Simulation summary

compound; symmetry; system; method; remark; result
gaseous WO2(OEt)2; -; name: diethoxodioxotungsten; binary-encounter-Bethe (BEB) theory on G0W0 levels//ωB97X-D3(BJ); not checked against measurements; "peak electron-impact total ionization cross section (TICS) 22.4 Å²; electron energy at the ionization cross section maximum 84 eV"
Zn substituting for Si near the a-SiO₂/a-InGaZnO₄ interface; -; z = 2.3 Å into a-SiO₂ (z = 0 at interface 1), bonding neighbors: 4 O; HSE06 hybrid DFT; "one site in one model; includes a wider rearrangement of the stack; involves a charge at which the stack's own anions bond to each other; not converged with the cell's size; this method missed its lab check"; "E(+1/0) − EV, with EV of amorphous SiO₂ 1.93 eV; CTL (+1/0) depth below the a-SiO₂ CBM 5.54 eV; E(0/-1) − EV, with EV of amorphous InGaZnO₄ 2.39 eV; CTL (0/-1) depth below the a-InGaZnO₄ CBM 0.23 eV; E(0/-1) − EV, with EV of amorphous SiO₂ 2.92 eV; CTL (0/-1) depth below the a-SiO₂ CBM 4.55 eV"
Si-C bond of SiF₃-CH₂F cleaved by water in aqueous solution (a cluster model of an as-made or plasma-treated low-k film); -; associative route in pure H₂O, 3 explicit waters in addition to the reactants; LC-ωPBE-D3(BJ)/SMD//B3LYP-D4; this method missed its lab check; "Gibbs free energy of association of the separated reactants into the reactant complex at 25 °C 29.9 kJ/mol; free energy of TS1 (Si–O formation with H transfer) relative to the isolated reactants at 25 °C 41.4 kJ/mol; G_rel of the intermediate (adduct, 25 °C, separated reactants as reference) 3.1 kJ/mol; Gibbs free energy of TS2 (Si–C bond cleavage with H transfer) relative to the separated reactants at 25 °C 128.2 kJ/mol; Gibbs energy ΔG of the post-reactive complex relative to the reactants at infinite separation (25 °C) -94.9 kJ/mol"
the reaction CH2C(CH2)NCH* → CH2C(CH2)N* + CH* on Ni/Si-terminated NiSi(010) (axes b < a < c); -; -; rev-vdW-DF2; "this method missed its lab check; the saddle has no imaginary mode on a rigid slab"; activation energy (Ea) relative to the adsorbed reactant state 1.15 eV
α-cristobalite SiO2(101) with 4.9 NH2 per nm²; -; "etch step (*O)SiF3 + HCl(g) → *OH + SiClF3(g) (HCl breaking the last Si-O back bond; once the site has reacted with 2 HF), 1.63 nm² cell"; RPBE//r²SCAN+rVV10; "r2SCAN+rVV10 missed its lab check on barriers; a higher saddle may lie on the way; the surface is metastable, as it has a lower form"; "saddle-point energy relative to the separated-reactant asymptote 1.51 eV; energy barrier for the back reaction from the adsorbed product complex 1.04 eV"
In-Ga-Zn oxide (amorphous, 3:2:1 metal atomic ratio); -; "O atom (of a hydroxyl; neighbours Ga at 2.04 Å (which has 5 O), In at 2.23 Å (6 O), In at 2.32 Å (6 O); H at 0.969 Å; 0.97 Å from the defect) at interstitial H (charge -1; as a hydroxyl; nearest metals Ga at 2.5 Å, In at 2.7 Å, In at 2.9 Å, In at 2.9 Å and In at 3.0 Å)"; HSE06 ΔSCF on r²SCAN geometries; "a learned potential made the glass; it may ionize in a larger cell; metals trap two of the electrons, and in HSE06 such forms are almost never as stable as charge +1; includes a lasting rearrangement of the glass; without the cell's charged background, about 0.2 eV higher per unit of positive charge"; XPS chemical shift ΔEb of the O 1s level relative to its mean in the defect-free film 1.75 eV
metathesis reaction ReF₆ + SiH₂Cl₂ → ReHF₅ + SiHCl₂F in the gas phase; -; -; CCSD(T)//ωB97X-D3(BJ); "not checked against measurements; strong spin-orbit coupling is left out"; enthalpy change of the reaction at 298 K -71.8 kJ/mol
4H-silicon carbide; P6₃mc; Sc replacing C, 4H host, Sc at a hexagonal C site (off-site relaxed, interstitial + vacancy-like), charge +3, 2 unpaired electrons, without free-carrier scattering, 1e20 defects per cm³, averaged over all directions; r²SCAN + T-matrix and Boltzmann transport; "this method missed its lab check on dopants that give free carriers; the defect's scattering is probably a little low; leaves out scattering by the defect's spin or reorientation"; lattice thermal conductivity κL at 300 K including only the force-constant perturbation of the defect 151 W/m-K
CaF₂ (calcium fluoride); Fm-3m; Rh replacing Ca, at the chemical-potential limit giving the lowest formation energy, Δμ(Rh) = 0 eV, Δμ(Ca) = -7.88 eV (elemental references); r²SCAN with HSE06 band edges; not checked against measurements; "defect formation energy of the +2 charge state for EF at the valence band edge -4.65 eV; defect formation energy of the +1 charge state for EF at the valence band edge -2.58 eV; defect formation energy of the 0 charge state for EF at the valence band edge 0.74 eV; defect formation energy of the -1 charge state for EF at the valence band edge 7.11 eV; defect formation energy of the -2 charge state for EF at the valence band edge 15.30 eV; formation energy with the Fermi level at midgap 0.74 eV"
NbN (niobium nitride); P-6m2; Fe in solid solution, chemical potentials bounded by the elemental phases or spontaneous vacancy formation, competing compounds not considered; PBEsol on r²SCAN geometries; the same calculation in r2SCAN missed its lab check; "equilibrium activation energy Q for diffusion via Nb vacancies in the Nb-rich limit, measured from its lowest-energy site 6.10 eV; Q (V_N mechanism, equilibrium, Nb-rich, from the most stable site) 5.99 eV; Q (V_Nb mechanism, equilibrium, N-rich, from the most stable site) 3.44 eV; equilibrium activation energy Q for diffusion via N vacancies in the N-rich limit, measured from its lowest-energy site 13.97 eV"
gas-phase reaction Pt(C5Me5)Me3 → Pt(C5Me5)Me2 + Me; -; -; a collision-limit estimate on r²SCAN-D4//PBE0-D3(BJ); not checked against measurements; "maximum possible log10 k∞ at 200 °C, k∞ in s⁻¹ -2.5; maximum possible log10 k∞ at 300 °C, k∞ in s⁻¹ 1.2"
H GB diffusion in bcc W (along the Σ3(112)[1-10] STGB); -; -; RPBE; the same calculation in r2SCAN missed its lab check; "Arrhenius activation energy for diffusion along [1-10], including any point-defect formation term 0.49 eV; Arrhenius activation energy for diffusion along [11-1], including any point-defect formation term 0.54 eV; change in diffusion activation energy from bulk to boundary (direction of lowest activation energy) 0.29 eV; segregation-corrected activation energy difference, Qgb + E_seg − Q_bulk (easiest direction) -0.31 eV"
Si₄O₅N₂ with an amorphous structure; -; reaction Si-N + HBr → Si-Br + H-N of one molecule with one Si-N bond, minimum over the sampled bonds of this type; PBE0-D3(BJ) on r²SCAN+rVV10 geometries; "the same calculation in r2SCAN+rVV10 missed its lab check on reaction energies; a learned potential made the glass"; ΔEr with respect to the isolated gas molecule and the empty glass host (exothermic if < 0) -1.60 eV
RuSi; Pm-3m; He trapped at a vacancy of Ru; r²SCAN+rVV10 on rescaled r²SCAN geometries; not checked against measurements; "log₁₀ cv for 50% He trapping at 100 °C (cv in vacancies per host atom) -59.0; log₁₀ cv for 50% He trapping at 400 °C (cv in vacancies per host atom) -32.4; log₁₀ cv for 50% He trapping at 800 °C (cv in vacancies per host atom) -20.1"
Ni(CH₂CHCH₂)₂* on Si-precovered Ni-terminated δ-Ni₂Si(100) (cell axes ordered b < a < c, 13.4 Si per nm²); -; in-plane cell area 1.05 nm²; rev-vdW-DF2; the surface itself rearranges; "minimum adsorbate–surface Ni–Si distance 2.29 Å; minimum adsorbate–surface C–Si distance 1.90 Å; maximum Ni-C bond length within the adsorbate 2.22 Å; longest C-C bond length in the adsorbate 1.51 Å"
cyclo[CH(O)CHCHCH₂CHCH]* + O* → cyclo[CH(O)CHCHCHCHCH]* + OH* on Rh(100); -; -; harmonic transition-state theory on optB88-vdW//rev-vdW-DF2; the same calculation in rev-vdW-DF2 missed its lab check on barriers; "common logarithm of the rate constant of the forward reaction in s⁻¹ per site, at 200 °C and unit coverages 3.3; common logarithm of the rate constant of the forward reaction in s⁻¹ per site, at 300 °C and unit coverages 5.0; common logarithm of the rate constant of the forward reaction in s⁻¹ per site, at 400 °C and unit coverages 6.1"
La₂Si₂O₇ with an amorphous structure; -; one He atom, at one cell's bottleneck, in a ring of 3 La, 1 Si and 4 O atoms, centred 1.87 Å from the nearest atom of the undisturbed glass, closest contact He to O 2.09 Å; r²SCAN+rVV10; a learned potential made the glass; "length of the activated jump 4.5 Å; maximum displacement of any glass atom between the initial and final states of the hop 0.7 Å; single-hop migration barrier from the shallower site (coarser settings) 0.14 eV; hopping barrier for that one jump from its deeper minimum, using coarser settings 0.94 eV"
H-doped ZnO (P63mc, 1.39% of O sites substituted, 5.9×10²⁰ cm⁻³); -; periodic neutral impurities, r2SCAN lattice of the undoped host, spin-orbit coupling neglected; TASK on r²SCAN geometries; not checked against measurements; "ΔEV on doping (host-core aligned) -0.024 eV; valence-band-edge spectral weight after doping 95 %; fraction of the valence band edge state on hydrogen 0.0 %; conduction-band shift ΔEc relative to the undoped crystal, aligned at the host cores 0.058 eV; conduction-band-edge spectral weight after doping 98 %; fraction of the conduction band edge state on hydrogen 1.1 %"
In-Ga-Zn oxide (amorphous, 1:2:1 metal atomic ratio); -; "O atom (bonded to 2 In and 1 Zn; 3.02 Å from the defect) at an O vacancy holding one H (charge +1; as H on metal; the missing O was bonded to 1 In and 2 Ga; nearest metals Ga at 1.9 Å, In at 2.1 Å, Ga at 2.4 Å, Zn at 2.8 Å and In at 3.6 Å)"; r2SCAN meta-GGA; "not checked against measurements; a learned potential made the glass; without the cell's charged background, about 0.2 eV higher per unit of positive charge; with the core hole its sign may differ"; "initial-state O 1s core-level binding energy shift relative to the O average in the defect-free film -0.33 eV; initial-state O 1s core-level binding energy shift relative to the same atom in the defect-free structure 0.10 eV"
AlSb; F-43m; Si on Al's site, charge -1, Si relaxed off the site, like an interstitial beside a vacancy; r2SCAN meta-GGA; -; "on-site spring constant k_min of silicon in the most compliant direction 3.9 eV/Å²; middle eigenvalue of the on-site force-constant matrix of Si 8.1 eV/Å²; on-site force constant of Si along the stiffest direction 8.2 eV/Å²"
In-Ga-Zn oxide (amorphous, 1:3:6 metal atomic ratio); -; O atom (bonded to 2 In and 2 Zn at 1.97 to 2.35 Å), sample 5, generated by quenching, no defect introduced; r2SCAN meta-GGA; "such values missed their lab check; a learned potential made the glass"; "¹⁷O NMR quadrupolar coupling parameter C_Q 3.70 MHz; η (EFG) 0.27"
antipolar orthorhombic (Pbca) HfO₂ with La on 12.5% of the cation sites and compensating vacancies on 3.12% of the O sites, the dopants filling adjacent cation planes in turn normal to the polar phase's c axis; -; unstrained Hf₂₈La₄O₆₂ supercell; HSE06 on r²SCAN+rVV10 geometries; not checked against measurements; calculated band gap (counting any defect levels) 5.56 eV
H-free a-SiO_xC_y with 9 at.% C (cell composition Si₄₂C₁₀O₆₄); -; reaction Si-C + HBr → Si-Br + H-C of one molecule with one Si-C bond, d(Si–C) = 1.97 Å at one site picked for a low product energy, attacked Si coordination 3 O + 1 C, leaving C coordination 4 Si, ∠ to bond 100°, 110°, 111°; PBE0-D3(BJ) on r²SCAN+rVV10 geometries; "the glass is a bond-switching model; the highest of 2 saddles; a higher saddle may lie on the way"; calculated Γ-point band gap of the cell at the transition state 5.53 eV
the gas-phase ligand exchange Zr(CH3)F3 + Al(CH3)3 → Zr(CH3)2F2 + Al(CH3)2F; -; -; PBE0-D3(BJ)//ωB97X-D3(BJ); not checked against measurements; enthalpy change of the reaction at 298 K 27.6 kJ/mol